Computed values

compound & symmetry & case & method & remark & highest zone-center phonon [cm⁻¹] \\
\hline
PbPd2Mn & Fm-3m & - & MACE-MPA-0 (machine-learned potential) & without LO-TO splitting & 144 \\
fergusonite LuNbO4 & C2/c & - & r²SCAN & without LO-TO splitting & 812 \\
HfSnPtSe6 & R3 & +2.4% biaxial strain in the (0001) plane, other dimensions held & HSE06+D3(BJ) & without LO-TO splitting & 232 \\
Sc2MgSe4 & R-3m & - & rVV10 & without LO-TO splitting & 342 \\